Calculated properties

r2SCAN+rVV10 gives the (100) surface of SnGe3Te4 (Pm-3m) a surface energy of 0.32 J m⁻². r2SCAN gives TlSr2CaCu2O7(101) surface (P4/mmm, no. 123) a surface energy of 1.09 J m⁻². r2SCAN predicts that HfPdAl(001) surface (Amm2, no. 38) has a surface energy of 2.06 J m⁻². r2SCAN+U gives the (110) surface of Ba2CuMn2F14 (C2/c) (remark: may be polar) a surface energy of 0.36 J m⁻². r2SCAN gives HfVMo(001) surface (Imma, no. 74) a surface energy of 2.60 J m⁻². r2SCAN predicts that Y2Co7B3(10-11) surface (P6/mmm, no. 191) has a surface energy of 2.43 J m⁻². r2SCAN gives the (01-12) surface of PbZnF6 (R-3) (remark: may be polar) a surface energy of 1.15 J m⁻². r2SCAN gives the (11-23) surface of NiAs-type TiSb (P63/mmc) a surface energy of 1.17 J m⁻². r2SCAN gives In2Sn3S7(102) surface (P21/m, no. 11) a surface energy of 0.20 J m⁻². r2SCAN+rVV10 gives Zn5In2Te8(001) surface (P2, no. 3) (remark: may be polar) a surface energy of 0.68 J m⁻². r2SCAN predicts that Mo2MnB2(100) surface (P4/mbm, no. 127) has a surface energy of 3.18 J m⁻². r2SCAN gives Hf3SnO8(001) surface (P1, no. 1) a surface energy of 1.49 J m⁻².